Calculations on Sc3CoAl3SiGe (P-6, #174) with SCAN (remark: doubtful: it includes the strain energy of another functional's geometry) yield an energy of mixing from Sc3CoAl3Ge2 and Sc3CoAl3Si2 in the P-62m structure of -0.129 meV/atom.